a Cs₃IrH₆(110) slab (Fm3̄m) (thickness t = 9.5 Å) was studied in TM, where its ionization potential equals 3.12 eV. Within PBEsol, a MgZrIrAl(110) slab (F4̄3m) (thickness t = 9.0 Å) is found to have a work function of 3.74 eV. a Sc₅SnTe₅(100) slab (C2/m) (thickness t = 12.2 Å) was studied in SOGGA, where its work function equals 3.91 eV. Within PBEsol+D3(BJ), a K₂MgH₄(100) slab (I4/mmm) (thickness t = 10.0 Å) is found to have a calculated smallest direct gap of 2.708 eV. a BaPtBi₃(010) slab (Pmn2₁) (thickness t = 6.5 Å) was studied in HSE06 (remark: doubtful: it includes the strain energy of another functional's geometry), where its surface energy equals 0.28 J/m2. B6AlInSb6As2 (Fmm2) was studied in PBEsol, where its formation energy equals 0.33 eV/atom. a stannite Cu₂HgGeTe₄(100) slab (I4̄2m) (thickness t = 15.3 Å) was studied in HSE06, where its calculated band gap equals 0.31 eV. Within PBEsol, Ni5In (Cmmm) is found to have a bulk modulus of 192 GPa. An ultrathin sheet of ScI₃ (R3̄) (layer count 1) was studied in HISS, where its ionization potential equals 7.28 eV. an alpha-cristobalite GeO₂(100) slab (P4₁2₁2) (thickness t = 12.5 Å) was studied in HSE06, where its surface energy equals 0.59 J/m2. Within PBEsol, a neutral niobium vacancy (VNb) (site 3 of 3) in TiNb₅C₃ (R3) (36-atom host supercell) is found to have a density of states within about 0.4 eV of the Fermi level of 0.650 states/eV per atom. Within HSE06+D3(BJ), neutral antisite sulfur on the selenium sublattice (SSe) (site 2 of 3) in Hf₃ZrS₅Se₃ (P3m1) (relative to the pure elements, supercell of 36 atoms) (remark: doubtful: it includes the strain energy of another functional's geometry) is found to have a formation energy of -0.43 eV.